Simulation summary

HISS gives the (110) surface of BaMgH4 (space group Cmcm) (11.8 Å film) a computed VBM–CBM gap of 3.40 eV.